Computed values

PdFe (Pm-3m), on the lattice of CoFe by DFT-r2SCAN → net magnetic moment μ 1.7 μB/atom; vs expt.: unstrained PdFe (disordered fcc, Fm-3m): saturation moment per atom = 1.5 μB (298 K, atomically disordered)